- Y4AlSe2 in Cmcm, neutral Se vacancy: r²SCAN+rVV10 vacancy-induced change in total magnetic moment 0.00 μB
- cubic LiCdAl3As4 (lithium cadmium aluminum arsenide) in P-43m, neutral Cd vacancy (V(Cd)): r²SCAN+rVV10 vacancy-induced change in total magnetic moment 0.00 μB
- orthorhombic Cs2CuNbTe4 (cesium copper niobium telluride) in Fddd, neutral Cu vacancy (V(Cu)): r²SCAN+rVV10 vacancy-induced change in total magnetic moment 0.00 μB
- CrVO4-type indium orthovanadate, neutral O vacancy (Vac(O)): r²SCAN+U vacancy-induced change in total magnetic moment 0.00 μB
- orthorhombic Mg2Cr3N5 (magnesium chromium nitride) in Cmc2_1, neutral N vacancy (V(N)): r2SCAN vacancy-induced change in total magnetic moment 1 μB
- PbBe4TiO7 in F-43m, neutral O vacancy: r2SCAN vacancy-induced change in total magnetic moment 0.00 μB
- tetragonal LiEuN (lithium europium nitride) in P4_2/mmc, neutral N vacancy (V(N)): r2SCAN vacancy-induced change in total magnetic moment 1.14 μB
- hexagonal intermetallic Tc3NiPd2 in P6_3/mmc, neutral Ni vacancy (V(Ni)): r2SCAN vacancy-induced change in total magnetic moment 0.00 μB
- hexagonal Ti4SiN3 in P6_3/mmc, neutral N vacancy (V(N)): r2SCAN vacancy-induced change in total magnetic moment 0.00 μB
- L12 FePd3, neutral Fe vacancy (V(Fe)): r2SCAN vacancy-induced change in total magnetic moment -3.64 μB
- rhombohedral GaCr(BO3)2 in R-3, neutral O vacancy (V(O)): r2SCAN vacancy-induced change in total magnetic moment 0.00 μB
- tetragonal CuMg2N2 (copper magnesium nitride) in I4/mmm, neutral Mg vacancy (V(Mg)): r²SCAN+rVV10 vacancy-induced change in total magnetic moment 0.41 μB
- tetragonal intermetallic MnPd4 in I4/m, neutral Mn vacancy (V(Mn)): r2SCAN vacancy-induced change in total magnetic moment 6.52 μB
- tetragonal LiIn2GaSb2Te2 in P-4m2, neutral Li vacancy (V(Li)): r²SCAN+rVV10 vacancy-induced change in total magnetic moment 0.00 μB
- hexagonal LaY2N3 (lanthanum yttrium nitride) in P6_1, neutral N vacancy (V(N)): r2SCAN vacancy-induced change in total magnetic moment 0.00 μB
- tetragonal NaCa14B5N15 in P4/m, neutral N vacancy (V(N)): r2SCAN vacancy-induced change in total magnetic moment -0.80 μB
- cubic Bi3Co3O11 (bismuth cobalt oxide) in Pn-3, neutral O vacancy (V(O)): r2SCAN vacancy-induced change in total magnetic moment -1.94 μB
- tetragonal Na2LiBiO4 (sodium lithium bismuth oxide) in P4_2/mnm, neutral O vacancy (V(O)): r²SCAN+rVV10 vacancy-induced change in total magnetic moment 0.00 μB
- HgMoO4 in C2/c, neutral O vacancy: r²SCAN+U vacancy-induced change in total magnetic moment 0.00 μB
- orthorhombic Zr3ReN6 (zirconium rhenium nitride) in Cmc2_1, neutral N vacancy (V(N)): r2SCAN vacancy-induced change in total magnetic moment 0.00 μB
- cubic intermetallic ZrPtIn in F-43m, neutral In vacancy (V(In)): r2SCAN vacancy-induced change in total magnetic moment -4.29 μB
- orthorhombic BeAl2SiN4 in C222_1, neutral N vacancy (V(N)): r2SCAN vacancy-induced change in total magnetic moment 1 μB
- monoclinic Ti3Ta2V4C6 (titanium tantalum vanadium carbide) in C2/m, neutral C vacancy (Vac(C)): r2SCAN vacancy-induced change in total magnetic moment 0.00 μB
- trigonal intermetallic MnNiAl2 in P-3m1, neutral Mn vacancy (V(Mn)): r2SCAN vacancy-induced change in total magnetic moment 3.41 μB